CuPt₂ in #194, (0001) surface, 13.2 Å film by DFT-r2SCAN -> mean distance to the nearest neighbour 2.631 Å, distance between the film's outermost nuclei 10.87 Å, shortest distance between two atoms 2.627 Å